First-principles data

Within DD-PBE0, two H at a single O vacancy site in amorphous In Ga Zn oxide with In, Ga and Zn in the atomic ratio 2:1:2 (mean of the values at the individual sites) (remark: a learned potential made the glass; not checked against measurements; a larger cell would probably lower r2SCAN's barrier at some sites) is found to have a lowest single-hop barrier (charge 0, from two H on metals to one H on metal and a hydroxyl) of 1.29 eV and a lowest single-hop barrier (charge 0, from two H on metals to H2) of 1.63 eV.
Bis(ethylbenzene)molybdenum adsorbed on a full inhibitor layer of acetic acid (bound by AcOH + NH2* → C2H3O2* + NH3; 4.3 per nm²) on a-Si3N4 slab terminated by NH2 (4.3 nm⁻²) and NH (4.3 nm⁻²) (simulation cell cross-section 1.16 nm²) was studied in HSE06-D3(BJ)//r²SCAN+rVV10 (remark: not checked against measurements; crowded by its periodic images; one patch of a glass that a learned potential made; the slab has a lower form), where its molecular adsorption energy (negative if bound) equals -1.00 eV.
Within r²SCAN+rVV10, wurtzite-type Al0.75Sc0.25N containing Hf at 6.25% of cation sites and charge-balancing cation vacancies at 2.08% of cation sites (0 GPa, Al32Sc12Hf3N48 quasirandom supercell, single configuration) is found to have an effective coordination number of Al of 4.0, a mean bond length of Al of 1.901 Å, an effective coordination number of Sc of 4.0, a mean bond length of Sc of 2.085 Å, an effective coordination number of Hf of 4.5 and a mean bond length of Hf of 2.086 Å.
CHCHCHCHCH* → CHCHCHCH* + CH* on the Si-terminated (10-11) surface of hexagonal MoSi2 was studied in harmonic transition-state theory on r²SCAN+rVV10//rev-vdW-DF2 (remark: the same calculation in rev-vdW-DF2 missed its lab check on barriers), where its log10 of the forward rate constant in s⁻¹ (200 °C) equals 1.2, its log10 of the forward rate constant in s⁻¹ (300 °C) equals 3.2, its log10 of the forward rate constant in s⁻¹ (400 °C) equals 4.6 and its log10 of the backward rate constant in s⁻¹ (300 °C, per site at unit coverages) equals 1.1.